crystal & system & method & remark & Ru-C distance in the transition state (breaking bond) [Å] & net Bader charge on the adsorbate in the transition state [e] & zero-point correction to the forward barrier [eV] \\
\hline
reaction RuCl2(CO)3* → RuCl2(CO)2* + CO* on Ru/Si-terminated CsCl-type RuSi(110) precovered with 5.1 Cl per nm² & 0.97 nm² cell & rev-vdW-DF2 & the saddle has no imaginary mode on a rigid slab; the layer rearranges into a higher form than its reference, and a lower one may exist & 3.01 & -0.59 & 0.00 \\